First-principles data

crystal, symmetry, case, method, remark, result
Ge₄C, -, "(112̄0)-oriented film, ~7 Å slab cut parallel to {110} of the cubic parent structure, with Sn occupying the outermost Ge sites", r²SCAN, -, work function 4.41 eV
Cd₃Zn₂S₂Se₃, R3m, -, PET-MAD-S 1.6 (machine-learned potential), -, bulk modulus 56 GPa
N₂H₃I₃, P2₁/m, -, HISS, -, computed widest gap near the Fermi level 2.159 eV; computed gap between filled and empty levels 2.159 eV
(110) ZrTiCu surface, I4mm, slab thickness = 8.6 Å, HSE, -, density of states within about 0.2 eV of the Fermi level 1.053 states/eV per atom
(100) CdHg₂Zn₂Te₅ surface, C2, slab thickness = 20.0 Å, HSE, -, computed smallest direct gap 1.548 eV
Hf4NbC2N3, I4mm, "(110) surface, 6.8 Å film", HSE, doubtful: it includes the strain energy of another functional's geometry, surface energy 1.60 J/m²
Y₂RuNi, P4/mmm, -, GGA-PBEsol, without LO-TO splitting, top optical phonon 223 cm⁻¹
InGa2AlP2As2, Fmm2, -, vdW-DF2, -, volume 25.2 Å³ per atom
K₄AuCuAs₂, C2/m, "neutral K vacancy, vs. pure elements, 32 atoms/cell", r²SCAN, -, defect formation energy 1.42 eV
Mo₄SSe₄Te₃, Cm, "neutral Se vacancy (site 2 of 4), cell size N_atoms = 24", HSE, doubtful, net spin moment of the cell 0.500 μB; largest spin moment on one atom 0.481 μB
Nb3AsTe3, P63/m, -, DFT-LDA, -, density of states within about 0.4 eV of the Fermi level 0.466 states/eV per atom
TaNbCrRu, -, "(110)-oriented film, t ≈ 11 Å, outermost Cr atoms replaced with V", HSE, -, computed band gap 0.00 eV
(112̄0) TiPo surface, P6₃/mmc, slab thickness = 7.4 Å, HSE, -, work function 3.92 eV
Cs₂NaTiCl₆, Fm3̄m, -, DFT-LDA, -, net moment 0.10 μB per atom
SrMg2YAu4, R-3m, -, r²SCAN, -, lattice constant a 4.678 Å; lattice constant c 28.84 Å
TaW₃S₇Te, P3m1, "Se substituting for S (site 3 of 7), substituted fraction x = 1/28", r2SCAN+D3(BJ), -, lattice constant a 3.251 Å; lattice constant c 25.19 Å; mean distance from the doped site to its 3 nearest neighbours 2.539 Å; change in volume per atom 0.380 %
Cs6AlSb3, P21/m, "(010) surface, 12.9 Å film", GGA-PBEsol, -, ionization potential 2.33 eV
Y₂Sc₃GaN₆, C2/m, "neutral Sc vacancy (site 1 of 2), cell size N_atoms = 36", GGA-PBEsol, doubtful: it relaxed to a cell whose proportions differ from the given one's by over 8%, net spin moment of the cell 0.427 μB; largest spin moment on one atom 0.057 μB
Mo₇Ag, C2/m, "Zn substituting for Ag, substituted fraction x = 1/4", WC, -, density of states within about 0.4 eV of the Fermi level 0.726 states/eV per atom
Bi2SSe2, Pnma, "(010) surface, 8.1 Å film", HSE, -, electron affinity 3.77 eV
Ag₇Al, Fm3̄m, "Si substituting for Al, substituted fraction x = 1/4", DFT-LDA, doubtful: it includes the strain energy of another functional's geometry, substitution energy 0.93 eV
CeSiO₄ (cerium(IV) silicate), I4₁/amd, "(110) surface, slab thickness = 4.9 Å", HSE, -, ionization potential 8.35 eV
Fe4Pd4Ni, I4/mmm, "(001) surface, 5.4 Å film", HSE, -, computed band gap 0.00 eV
Fe₂Pt₂Pd₅, C2/m, -, r²SCAN, -, density of states within about 0.2 eV of the Fermi level 0.670 states/eV per atom; spin polarisation near the Fermi level -37.82 %; largest spin moment on one atom 3.407 μB
(100) SrTe₃ surface, P4̄2₁m, slab thickness = 3.9 Å, PBEsol+D3(BJ), -, ionization potential 4.53 eV
Bi₂O₂Te (bismuth oxytelluride), I4/mmm, "Pb substituting for Bi, substituted fraction x = 1/10", PET-MAD-S 1.6 (machine-learned potential), -, substitution energy -0.19 eV
Mn₄FeAl₅, P4/mmm, "neutral Mn vacancy (site 2 of 2), cell size N_atoms = 40", GGA-PBEsol, doubtful, mean outward shift of the defect site's first shell of neighbours -0.037 Å; largest shift of a host atom 0.085 Å
Mn₅FeGeGa, Amm2, -, PBEsol+DMFT, -, computed band gap 0.00 eV
HfSe3, P21/m, "Pb substituting for Se (site 2 of 3), 1 in 24", rVV10, -, substitution energy 0.03 eV
B2 PdCu, Pm-3m, "Be substituting for Cu, 1 in 16", PET-MAD-S 1.6 (machine-learned potential), -, substitution energy -1.01 eV
ordered Hf₀.₄Zr₀.₆N, I4/mmm, "neutral N vacancy (next to 1 Hf and 5 Zr), cell size N_atoms = 50", r²SCAN, -, mean outward shift of the defect site's first shell of neighbours 0.028 Å; largest shift of a host atom 0.077 Å
(100) Fe₃Al₂ surface, Fdd2, slab thickness = 8.6 Å, r²SCAN, "doubtful: the cells may differ in a second way, such as a distortion that only some of them made, so their differences needn't come from the stated change", work function 4.67 eV